Q: What does r2SCAN+rVV10 give for LaSbS [P4/nmm]?
A: The field gradient Vzz at Sb is -41.94 10²¹ V/m², the asymmetry η of the gradient at Sb is 0.00 and the frequency of ¹²¹Sb's highest NQR line is 165.2 MHz.

Task: estimate the r2SCAN+rVV10 result for Na4SnSb3 [Pmm2] (element: Sb).
Answer: field gradient Vzz at Sb -43.69 10²¹ V/m², asymmetry η of the gradient at Sb 0.16, quadrupole coupling of ¹²¹Sb 573.7 MHz and frequency of ¹²¹Sb's highest NQR line 171.2 MHz